As measured, GaSe (ε, P-6m2) has a highest zone-centre phonon of 308 cm⁻¹ (298 K, A1' mode, Raman). Calculations on GaSe in Pbca with PBEsol, harmonic yield a lowest non-acoustic phonon frequency at Γ using the PBEsol functional (negative values denote imaginary modes) of 54 cm^-1, a GGA-PBEsol frequency of the top Gamma-point phonon excluding the LO shift of 287 cm^-1, a minimum phonon wavenumber over wave vectors that double the unit cell (DFT-PBEsol, negative when imaginary) of 36 cm^-1, a most negative phonon frequency (PBEsol, 0 if no imaginary modes) of 0 cm^-1, an ω_max (PBEsol phonons) of 287 cm^-1 and a PBEsol mean phonon frequency ⟨ω⟩ of 153 cm^-1.